First-principles data

The reaction SiMe2(nBu)(NMe2) → C8H20NSi* + H* (by C-H scission; SiMe2(nBu)(NMe2) = butyl(dimethylamino)dimethylsilane) on bare Ru(0001) (1.01 nm² cell, gas at 10 Pa) was studied in transition-state theory on r²SCAN+rVV10 (remark: this method missed its lab check on sticking probabilities; assumes that the H is carried off; crowded by its periodic images), where its log10 of the net turnover frequency in s⁻¹ at 150 °C, neglecting competing reactions equals 4.3, its log10 of the net turnover frequency in s⁻¹ at 250 °C, neglecting competing reactions equals 4.3, its log10 of the net turnover frequency in s⁻¹ at 350 °C, neglecting competing reactions equals 4.2 and its log10 of the net turnover frequency in s⁻¹ at 450 °C, neglecting competing reactions equals 4.2.
The reaction O-H* + Hf(NMe2)4 → O-Hf(NMe2)3* + HNMe2 (Hf(NMe2)4 = tetrakis(dimethylamido)hafnium) at a full inhibitor layer of (dimethylamino)trimethylsilane (bound by SiMe3(NMe2) + H* → SiC3H9* + C2H7N; 2.0 per nm²), less one molecule per cell, on β-Si3N4(0001) with 6.0 OH and 6.0 NH per nm² (1.50 nm² cell, gas at 10 Pa) was studied in transition-state theory on r²SCAN+rVV10 (remark: not checked against measurements; from a constrained structure, not a true saddle; the slab has a lower form; with estimated vibrations), where its log10 of the net turnover frequency in s⁻¹ at 150 °C, neglecting competing reactions equals 4.1, its log10 of the net turnover frequency in s⁻¹ at 250 °C, neglecting competing reactions equals 4.1 and its log10 of the net turnover frequency in s⁻¹ at 350 °C, neglecting competing reactions equals 4.0.
The reaction Zr(NMe2)4 → ZrC8H24N4(H)* (in which the surface's O-H bond parts, with what it took from the surface in brackets; Zr(NMe2)4 = tetrakis(dimethylamido)zirconium) on a-HfO2 with an OH site density of 6.7 sites/nm² (A = 1.19 nm², P = 10 Pa) was studied in transition-state theory on ωB97M-V//r²SCAN+rVV10 (remark: r2SCAN+rVV10 missed its lab check on sticking probabilities; from a constrained structure, not a true saddle; one patch of a glass that a learned potential made; the product can fall back, so it assumes a further step that takes 1 s; with estimated vibrations), where its log10 of the net turnover frequency in s⁻¹ at 150 °C, neglecting competing reactions equals 4.2, its log10 of the net turnover frequency in s⁻¹ at 250 °C, neglecting competing reactions equals 4.1, its log10 of the net turnover frequency in s⁻¹ at 350 °C, neglecting competing reactions equals 3.6 and its log10 of the net turnover frequency in s⁻¹ at 450 °C, neglecting competing reactions equals 0.4.
Within transition-state theory on optB88-vdW//r²SCAN+rVV10, the reaction thiophene → C4H3S* + H* (by C-H scission) on bare (110) face of tungsten (A = 1.13 nm², P = 10 Pa) (remark: r2SCAN+rVV10 missed its lab check on sticking probabilities; assumes that the H is carried off; with estimated vibrations) is found to have a log10 of the net turnover frequency in s⁻¹ at 150 °C, neglecting competing reactions of 3.0, a log10 of the net turnover frequency in s⁻¹ at 250 °C, neglecting competing reactions of 4.3, a log10 of the net turnover frequency in s⁻¹ at 350 °C, neglecting competing reactions of 4.4 and a log10 of the net turnover frequency in s⁻¹ at 450 °C, neglecting competing reactions of 4.3.
The reaction O-[C3H9Si]* + MoOCl4 → O-MoCl4(O[C3H9Si])* at a full inhibitor layer of (dimethylamino)trimethylsilane (bound by SiMe3(NMe2) + H* → SiC3H9* + C2H7N; 2.7 per nm²) on a-Al2O3 with an OH site density of 7.2 sites/nm² (A = 1.11 nm², P = 10 Pa) was studied in transition-state theory on rev-vdW-DF2//r²SCAN+rVV10 (remark: not checked against measurements; an unconfirmed saddle; one patch of a glass that a learned potential made; the product can fall back, so it assumes a further step that takes 1 s; the slab has a lower form; with estimated vibrations), where its log10 of the net turnover frequency in s⁻¹ at 250 °C, neglecting competing reactions equals -11.5, its log10 of the net turnover frequency in s⁻¹ at 400 °C, neglecting competing reactions equals -9.2 and its log10 of the net turnover frequency in s⁻¹ at 550 °C, neglecting competing reactions equals -9.3.
The reaction O-H* + SiHCl3 → O-SiCl3* + H2 on methylated amorphous SiO2 with 2.8 × 10¹⁴ Si-CH3/cm² and 1.4 × 10¹⁴ OH/cm² (SiOCH model) (A = 1.45 nm², P = 10 Pa) was studied in transition-state theory on rev-vdW-DF2//r²SCAN+rVV10 (remark: this method missed its lab check on sticking probabilities; one patch of a glass that a learned potential made; the slab may have a lower form; with estimated vibrations), where its log10 of the net turnover frequency in s⁻¹ at 150 °C, neglecting competing reactions equals -13.5, its log10 of the net turnover frequency in s⁻¹ at 250 °C, neglecting competing reactions equals -11.1, its log10 of the net turnover frequency in s⁻¹ at 350 °C, neglecting competing reactions equals -9.4 and its log10 of the net turnover frequency in s⁻¹ at 450 °C, neglecting competing reactions equals -8.1.
Within transition-state theory on r²SCAN+rVV10, the reaction [C4H9S]* + Si2Cl6 → Cl* + [C4H9S]Si(SiCl3)Cl2 at a full inhibitor layer of butanethiol (bound by BuSH → C4H9S* + ½ H2; 6.1 per nm²) on bare (111) face of copper (A = 1.48 nm², P = 10 Pa) (remark: not checked against measurements; a surface atom is drawn up, over an unknown barrier; an inhibitor lifts off the surface, over an unknown barrier; from a constrained structure, not a true saddle; the final products' energy is unknown; with estimated vibrations) is found to have a log10 of the net turnover frequency in s⁻¹ at 250 °C, neglecting competing reactions of -29.9, a log10 of the net turnover frequency in s⁻¹ at 400 °C, neglecting competing reactions of -23.3 and a log10 of the net turnover frequency in s⁻¹ at 550 °C, neglecting competing reactions of -19.0.
Within transition-state theory on r²SCAN+rVV10, the reaction [C4H12NSi]* + Mo(NMe2)4 → NMe2* + [C4H12NSi]Mo(NMe2)3* (Mo(NMe2)4 = tetrakis(dimethylamido)molybdenum) at a full inhibitor layer of bis(dimethylamino)dimethylsilane (bound by SiMe2(NMe2)2 → SiC4H12N* + C2H6N*; 1.1 per nm²), less one molecule per cell, on TiN (100), bare (A = 1.78 nm², P = 10 Pa) (remark: not checked against measurements; from a constrained structure, not a true saddle; the final products' energy is unknown; with estimated vibrations) is found to have a log10 of the net turnover frequency in s⁻¹ at 150 °C, neglecting competing reactions of -61.5, a log10 of the net turnover frequency in s⁻¹ at 250 °C, neglecting competing reactions of -47.2 and a log10 of the net turnover frequency in s⁻¹ at 350 °C, neglecting competing reactions of -37.5.
The reaction MoOCl4* + H2 → MoHCl4(OH)* on a-Ta2O5 surface (4.7 OH·nm⁻²) in the final state of MoCl5 → MoCl4* + Cl* (whose relaxed geometry includes transfer of one O from the surface to Mo) (A = 1.27 nm², P = 10 Pa) was studied in transition-state theory on ωB97M-V//r²SCAN+rVV10 (remark: not checked against measurements; a higher saddle may lie on the way; one patch of a glass that a learned potential made; the precursor's own reaction is doubtful; the product can fall back, so it assumes a further step that takes 1 s; the reference surface relaxed to a lower form; the slab has a lower form; with estimated vibrations), where its log10 of the net turnover frequency in s⁻¹ at 150 °C, neglecting competing reactions equals -22.4, its log10 of the net turnover frequency in s⁻¹ at 250 °C, neglecting competing reactions equals -20.3, its log10 of the net turnover frequency in s⁻¹ at 350 °C, neglecting competing reactions equals -18.9 and its log10 of the net turnover frequency in s⁻¹ at 450 °C, neglecting competing reactions equals -18.0.
The reaction O-H* + HfCp2Cl2 → O-Hf(C5H5)2Cl* + HCl (HfCp2Cl2 = dichlorobis(cyclopentadienyl)hafnium) on amorphous MoO3 with 4.1 OH per nm² (a model of molybdenum's native oxide) (1.46 nm² cell, gas at 10 Pa) was studied in transition-state theory on optB88-vdW//r²SCAN+rVV10 (remark: r2SCAN+rVV10 missed its lab check on sticking probabilities; from a constrained structure, not a true saddle; one patch of a glass that a learned potential made; with estimated vibrations), where its log10 of the net turnover frequency in s⁻¹ at 150 °C, neglecting competing reactions equals 4.1, its log10 of the net turnover frequency in s⁻¹ at 250 °C, neglecting competing reactions equals 4.1, its log10 of the net turnover frequency in s⁻¹ at 350 °C, neglecting competing reactions equals 4.0 and its log10 of the net turnover frequency in s⁻¹ at 450 °C, neglecting competing reactions equals 4.0.
The reaction Mo(CO)6 → Mo(CO)6* (between the inhibitors) at a full inhibitor layer of (dimethylamino)trimethylsilane (bound by SiMe3(NMe2) → SiC5H14N* + ½ H2; 2.0 per nm²) on bare Mo(110) (1.54 nm² cell, gas at 10 Pa) was studied in transition-state theory on optB88-vdW//r²SCAN+rVV10 (remark: not checked against measurements; from a constrained structure, not a true saddle; its electronic state is in doubt; other bonds change too; the inhibitors move aside, over an unknown barrier; the top may be a constrained point on the way into the layer; with estimated vibrations), where its log10 of the net turnover frequency in s⁻¹ at 150 °C, neglecting competing reactions equals -6.4, its log10 of the net turnover frequency in s⁻¹ at 250 °C, neglecting competing reactions equals -5.5 and its log10 of the net turnover frequency in s⁻¹ at 350 °C, neglecting competing reactions equals -4.9.